First-principles data

We ran DD-RSH-CAM with spin-orbit coupling on trigonal Hf$_{3}$TeS$_{5}$ in P31m, trigonal and found that its calculated band gap is 1.50 eV.
When orthorhombic LuNbO$_{3}$ in Ima2, orthorhombic is calculated with r2SCAN with independent particles and HSE06's gap, at long wavelengths, the long-wave birefringence by independent particles is 0.669 and the long-wave refractive index by independent particles is 2.59.
We ran r2SCAN+rVV10 on the (10-2) surface of BiTeSe3 in P21/m (remark: perhaps lowered by a distortion) and found that its surface energy is 0.15 J/m2.
When scheelite-type SrCrO$_{4}$ (temperature: 300) is calculated with Boltzmann equation in the hybrid HSE06, the mean lattice thermal conductivity at 300 K by the Boltzmann equation in HSE06 is 2.13 W/(m K), the lattice thermal conductivity in its worst direction at 300 K by the Boltzmann equation in HSE06 is 1.65 W/(m K), the ratio of the best direction's lattice thermal conductivity to the worst's at 300 K by the Boltzmann equation in HSE06 is 1.43, the mean width of the phonons, as a share of their frequency, in HSE06 at 300 K is 2.7 % and the share of the lattice thermal conductivity that is tunnelling between modes at 300 K by the Boltzmann equation in HSE06 is 14.45 %.
When cubic AgGa$_{3}$ in Pm-3m, cubic is calculated with DFT (r2SCAN), the spin polarisation of the current, negative for the minority spin is 0.00 %, the lowest plasma frequency of any direction is 10.49 eV, the highest plasma frequency of any direction is 10.49 eV, the resistivity times mean free path is 6.5 10⁻¹⁶ Ω m², the resistivity times mean free path, along the best axis is 6.5 10⁻¹⁶ Ω m² and the resistivity times mean free path, along the worst axis is 6.5 10⁻¹⁶ Ω m².
When orthorhombic GaAsO$_{4}$ in Cmmm, orthorhombic is calculated with TASK, the calculated excess of the least direct gap over the band gap in TASK is 0.00 eV.
When ZnMnTi₂O₆ in R32 is calculated with r2SCAN+U, the largest atomic moment is 4.06 μB, the magnetisation is 0.00 T and the lead of parallel spins over the best other order is -9.2 meV per magnetic atom.
We ran DFT (r2SCAN) on tetragonal TbMoN$_{3}$ in I4$_{1}$, tetragonal and found that its shear modulus is 70 GPa and its Young's modulus is 182 GPa.
We ran Meep, on r2SCAN on tetragonal Sc$_{4}$MgP$_{4}$S in I4/mmm, tetragonal and found that its wire grid's extinction ratio at 365 nm is 25.7 dB and its wire grid's transmittance at 365 nm is 66 %.
When tetragonal Ta$_{2}$VO$_{6}$ in P4$_{2}$/mnm, tetragonal is calculated with hybrid DFT (HSE06), the calculated least direct gap is 1.63 eV, the density is 8.11 g/cm³ and the energy above competing phases is -47 meV/atom.
We ran DFT (r2SCAN) on trigonal LiNiGa in P-3m1, trigonal (spin-orbit: if heavy) and found that its resistivity at 300 K of a square wire 8 nm wide in r2SCAN, with any correction for spin-orbit coupling is 17.3 μΩ cm.
We ran DFT (r2SCAN) on NaZnSb in Pnma and found that its calculated band gap is 0.56 eV.
We ran DFT (r2SCAN) on Ca3GaN in Pm-3m and found that its density is 2.96 g/cm³, its energy above competing phases is 49 meV/atom, its cohesive energy is 3.48 eV/atom and its states at Fermi level is 0.61 per eV per atom.
When BaNiP2 in Pmma is calculated with DFT (r2SCAN), the density is 4.47 g/cm³, the energy above competing phases is 68 meV/atom and the cohesive energy is 4.24 eV/atom.
We ran hybrid DFT (HSE06) on hexagonal PbTe in P6$_{3}$/mmc, hexagonal and found that its calculated least direct gap is 0.97 eV and its calculated band gap with spin-orbit coupling is 0.18 eV. As measured, PbTe (Fm-3m) has a band gap of 0.31 eV (direct). As measured, PbTe (rocksalt, Fm-3m) has a smallest direct gap of 0.32 eV (300 K).
When orthorhombic Tl$_{2}$Sb$_{2}$O(PO$_{4}$)$_{2}$ in Pbcn, orthorhombic is calculated with DFT (r2SCAN), the energy of formation is -1.81 eV/atom.
When monoclinic SrMn$_{3}$O$_{4}$ in P2/m, monoclinic is calculated with hybrid DFT (HSE06), the net moment is 0.62 μB/atom.
We ran r2SCAN's bands fitted to HSE06's (with spin-orbit coupling) on monoclinic Te$_{7}$S$_{2}$ in C2, monoclinic and found that its band gap of the bands used, in HSE06 with spin-orbit coupling is 0.95 eV.
We ran hybrid DFT (HSE06) on cubic ZnCo$_{2}$O$_{4}$ in Fd-3m, cubic (temperature: 300) and found that its lattice thermal conductivity in its best direction at 300 K by the Boltzmann equation in HSE06 is 65.35 W/(m K), its mean lattice thermal conductivity with one isotope of each element at 300 K by the Boltzmann equation in HSE06 is 68.36 W/(m K), its share of the heat-carrying phonons' scattering that is by four-phonon collisions at 300 K by the Boltzmann equation in HSE06 is 3.6 %, its free path beyond which half of the heat is carried at 300 K by the Boltzmann equation in HSE06 is 233.9 nm, its lattice thermal conductivity along a at 300 K by the Boltzmann equation in HSE06 is 65.35 W/(m K) and its lattice thermal conductivity along b at 300 K by the Boltzmann equation in HSE06 is 65.35 W/(m K).
We ran DFT (r2SCAN) on cubic Li$_{2}$Zn$_{3}$O$_{4}$ in I-43m, cubic and found that its volume is 10.7 Å³/atom.
We ran hybrid DFT (HSE06) on monoclinic Zr$_{4}$TeS$_{11}$ in Pm, monoclinic (carriers: holes) (remark: or more) and found that its hole mass in HSE06, in the heaviest direction is 50 mₑ.
When monoclinic Tl$_{2}$Zn$_{3}$Se$_{4}$ in P2/c, monoclinic is calculated with DFT (r2SCAN), the net moment is 0.00 μB/atom.
When trigonal Ac$_{4}$IrCSeI in P3m1, trigonal (wavelength: 633, thickness: 10) is calculated with r2SCAN, from the optical spectrum, the plasma energy of the free electrons is 1.79 eV.
We ran r2SCAN+U on trigonal Mg$_{4}$VO$_{5}$ in P-3m1, trigonal (temperature: 300) (remark: without scattering by spins) and found that its mean lattice thermal conductivity with one isotope of each element at 300 K by the Boltzmann equation in r2SCAN+U is 29.19 W/(m K).